[DFT-r2SCAN] Ba2ZnGa2 (Immm): mean Bader basin volume (Ba) = 32.1 Å³, mean Bader basin volume (Zn) = 25.2 Å³, mean Bader basin volume (Ga) = 31.8 Å³
[DFT-r2SCAN] Bi2O2S (Pnnm): mean Bader basin volume (Bi) = 18.8 Å³, mean Bader basin volume (O) = 12.4 Å³, mean Bader basin volume (S) = 27.8 Å³
[DFT-r2SCAN] Zr4AuN2 (Cmcm): mean Bader basin volume (Zr) = 14.5 Å³, mean Bader basin volume (Au) = 28.0 Å³, mean Bader basin volume (N) = 13.3 Å³
[DFT-r2SCAN] Sc3Zn2Ga (P4/mmm): mean Bader basin volume (Sc) = 12.3 Å³, mean Bader basin volume (Zn) = 24.1 Å³, mean Bader basin volume (Ga) = 26.0 Å³
[DFT-r2SCAN] Sr3Cu4Si2 (C2/m): mean Bader basin volume (Sr) = 20.4 Å³, mean Bader basin volume (Cu) = 19.3 Å³, mean Bader basin volume (Si) = 25.8 Å³
[r²SCAN+rVV10] MnTaS4 (C2/m): mean Bader basin volume (Mn) = 9.5 Å³, mean Bader basin volume (Ta) = 11.8 Å³, mean Bader basin volume (S) = 24.1 Å³
[DFT-r2SCAN] MgCoIn2 (Cmcm): mean Bader basin volume (Mg) = 7.0 Å³, mean Bader basin volume (Co) = 20.4 Å³, mean Bader basin volume (In) = 24.5 Å³
[DFT-r2SCAN] Hf4AlP (P4/mcc): mean Bader basin volume (Hf) = 18.3 Å³, mean Bader basin volume (Al) = 20.1 Å³, mean Bader basin volume (P) = 19.6 Å³
[DFT-r2SCAN] Ho4O4(BO3)Cl (P2_1/c): mean Bader basin volume (Ho) = 13.3 Å³, mean Bader basin volume (B) = 1.5 Å³, mean Bader basin volume (O) = 13.8 Å³, mean Bader basin volume (Cl) = 26.8 Å³
[DFT-r2SCAN] Sc8MgC4 (C2/m): mean Bader basin volume (Sc) = 13.6 Å³, mean Bader basin volume (Mg) = 40.6 Å³, mean Bader basin volume (C) = 20.2 Å³
[DFT-r2SCAN] Eu5Pd2 (C2/c): mean Bader basin volume (Eu) = 29.0 Å³, mean Bader basin volume (Pd) = 38.4 Å³
[r²SCAN+rVV10] HgInS (C2/m): mean Bader basin volume (Hg) = 32.7 Å³, mean Bader basin volume (In) = 22.5 Å³, mean Bader basin volume (S) = 27.8 Å³